DFT results

Task: estimate the LDA result for InGa3P3As [Cm].
Answer: theoretical largest gap near EF 0.849 eV and theoretical HOMO-LUMO gap 0.849 eV

Q: What does GGA-PBEsol give for Y substituting for Sc (site 2 of 2) in ScInN2 [P3m1] (1 in 8)?
A: The theoretical largest gap near EF is 1.175 eV and the theoretical HOMO-LUMO gap is 1.175 eV.

Task: estimate the r²SCAN result for Ge substituting for P (site 2 of 2) in LiTiP2O7 [P21] (1 in 8).
Answer: theoretical largest gap near EF 3.211 eV and theoretical HOMO-LUMO gap 0.000 eV

Task: estimate the DD-r²SCANH result for Na2CaGeCl6 [R3].
Answer: theoretical largest gap near EF 6.528 eV and theoretical HOMO-LUMO gap 6.528 eV